## ringwoodite (Mg2SiO4), uniaxial strain ε = -1% along [001]
PET-OMAD-S+D3(BJ) (machine-learned potential) results
E_strained − E_unstrained: 0.778 meV atom⁻¹
applied uniaxial stress (σ > 0 for tension): -2.723 GPa

## HfSiO4 in P-6m2, +2% isotropic strain within the (10-10) plane
r2SCAN results
E_strained − E_unstrained: 6.840 meV atom⁻¹
average in-plane stress (σ_xx + σ_yy)/2 (tensile > 0): 2.438 GPa

## Ru2NiAl3 in Cmmm, +1.5% (001) biaxial strain, out-of-plane dimension fixed
PBEsol results
E_strained − E_unstrained: 8.033 meV atom⁻¹
average in-plane stress (σ_xx + σ_yy)/2 (tensile > 0): 6.726 GPa

## ScTaS2 in P-3m1, +3% isotropic strain within the (11-20) plane
SevenNet-l3i5 (machine-learned potential) results
E_strained − E_unstrained: 21.87 meV atom⁻¹
average in-plane stress (σ_xx + σ_yy)/2 (tensile > 0): 6.875 GPa

## ordered In0.5Ga0.5N in Pmc2_1, uniaxial strain ε = -1.5% along [010]
GFN1-xTB (tight binding) results
E_strained − E_unstrained: 1.100 meV atom⁻¹
applied uniaxial stress (σ > 0 for tension): -1.557 GPa

## AuInO2 in P6_3/mmc, uniaxial strain ε = +1.2% along [11-20]
PBEsol results
E_strained − E_unstrained: 0.699 meV atom⁻¹
applied uniaxial stress (σ > 0 for tension): 1.422 GPa

## ordered W0.5Mo0.5SSe in Cm, uniaxial strain ε = +1.2% along [001]
PET-OMAD-S+D3(BJ) (machine-learned potential) results
E_strained − E_unstrained: 1.541 meV atom⁻¹
applied uniaxial stress (σ > 0 for tension): 2.394 GPa

## MgHgZnS3 in P3m1, -2.4% biaxial strain in the (0001) plane, other dimensions held
MACE-MPA-0 (machine-learned potential) results
E_strained − E_unstrained: 11.32 meV atom⁻¹
average in-plane stress (σ_xx + σ_yy)/2 (tensile > 0): -3.385 GPa

## TaNb4C5 in R-3m, +1.5% biaxial strain in the (0001) plane
PBE results
E_strained − E_unstrained: 8.787 meV atom⁻¹
average in-plane stress (σ_xx + σ_yy)/2 (tensile > 0): 8.344 GPa

## BiSbAs2O10 in P-1, +1% isotropic strain within the (100) plane
MACE-MPA-0 (machine-learned potential) results
E_strained − E_unstrained: 1.135 meV atom⁻¹
average in-plane stress (σ_xx + σ_yy)/2 (tensile > 0): 1.220 GPa

## WMo2Ni2 in C2/m, +2% uniaxial strain along [100]
PET-OMat-S (machine-learned potential) results
E_strained − E_unstrained: 4.665 meV atom⁻¹
applied uniaxial stress (σ > 0 for tension): 5.216 GPa

## LuNi2B2C in I4/mmm, +1% isotropic strain within the (110) plane
PET-OMat-S (machine-learned potential) results
E_strained − E_unstrained: 2.569 meV atom⁻¹
average in-plane stress (σ_xx + σ_yy)/2 (tensile > 0): 3.891 GPa